DFT results

## gaseous ZrCl3(NHtBu), name: (tert-butylamido)trichlorozirconium
ωB97M-V//ωB97X-D3(BJ) results
change in the cation's energy on relaxing from the neutral's geometry: -0.62 eV
change in the anion's energy on relaxing from the neutral's geometry: -0.46 eV

## gaseous B(SMe)3, name: tris(methanethiolato)borane
ωB97M-V//ωB97X-D3(BJ) results
change in the cation's energy on relaxing from the neutral's geometry: -0.07 eV

## gaseous Mn(OH), name: hydroxomanganese
ωB97M-V//ωB97X-D3(BJ) results
change in the cation's energy on relaxing from the neutral's geometry: -0.13 eV
change in the anion's energy on relaxing from the neutral's geometry: -0.09 eV

## gaseous CoCl2Br, name: bromodichlorocobalt
ωB97M-V//ωB97X-D3(BJ) results
change in the cation's energy on relaxing from the neutral's geometry (the cation is rearranged): -0.80 eV